Formula & Space group & Case & Theory & Remark & Result & observed \\
\hline
Sc6Sn2C & P-3m1 & on the lattice of Sc6Sn2O & r2SCAN & doubtful: the average over energy may be far from the value at the Fermi level itself, and can even change the other way & DOS within ~0.2 eV of E$_F$ 1.154 states/eV per atom & - \\
rock-salt RbF & Fm-3m & +2% uniaxial strain along [110] & WC & - & calculated bandgap energy 5.65 eV & unstrained RbF (rock salt, Fm-3m): band gap = 10.3 eV (mostly low-temperature values) \\